Simulation summary

Calculations on Nb4Co5Sb5 (I-4) with DFT (r2SCAN) yield an electron density of states mass of 4.8 m_e, an effective density of conduction states at 300 K of 2.6e+20 per cm³, a distance to the next conduction band of 0.01 eV, a hole mass of 2.9 m_e, a hole density of states mass of 8.0 m_e and an effective density of valence states at 300 K of 5.7e+20 per cm³.
Calculations on monoclinic RbZrCl5 (C2/c) with r²SCAN+rVV10 yield an electron density of states mass of 3.5 m_e, an effective density of conduction states at 300 K of 1.7e+20 per cm³, a distance to the next conduction band of 0.02 eV, a hole mass of 6.3 m_e, a hole density of states mass of 11 m_e and an effective density of valence states at 300 K of 8.7e+20 per cm³.